Simulation summary

Task: estimate the r²SCAN+rVV10 result for a slab model of the tetragonal ZrO2 (101) surface (P42/nmc, free-standing, 5 cation layers) (orientation referred to a 3.6 Å × 3.6 Å × 5.2 Å cell, in-plane strain ε_xx = ε_yy = -3%, uncovered faces) (remark: this method missed its lab check).
Answer: change from the bulk in the spacing between cation layers 1 and 2 (counted from the surface, mean of both faces) -7.4 % and change from the bulk in the spacing between cation layers 2 and 3 (counted from the surface, mean of both faces) -5.5 %

Task: estimate the r²SCAN+rVV10 result for an unsupported 6-cation-layer HfO2 (100) slab cleaved from the centrosymmetric orthorhombic Pbcn phase (indices for (a, b, c) = (4.9, 5.7, 5.2) Å, substitutional NH on O sites, 1 per 30 Å² on each side) (remark: not checked against measurements).
Answer: change from the bulk in the spacing between cation layers 1 and 2 (counted from the surface, mean of both faces) -10.2 %, change from the bulk in the spacing between cation layers 2 and 3 (counted from the surface, mean of both faces) 1.7 % and change from the bulk in the spacing between cation layers 3 and 4 (counted from the surface, mean of both faces) -0.6 %

Q: What does r²SCAN+rVV10 give for a free-standing (100) film of 8 cation layers cut from tetragonal (P42/nmc) Hf0.5Zr0.5O2 (indexed on a 3.6 × 3.6 × 5.2 Å cell, Hf and Zr in alternate planes, at +1.5% biaxial strain, bare) (remark: this method missed its lab check; the film left that phase as it relaxed, and what it became depends on the search)?
A: The change from the bulk in the spacing between cation layers 1 and 2 (counted from the surface, mean of both faces) is -37.0 %, the change from the bulk in the spacing between cation layers 2 and 3 (counted from the surface, mean of both faces) is 40.5 %, the change from the bulk in the spacing between cation layers 3 and 4 (counted from the surface, mean of both faces) is -28.5 % and the change from the bulk in the spacing between cation layers 4 and 5 (counted from the surface, mean of both faces) is 34.7 %.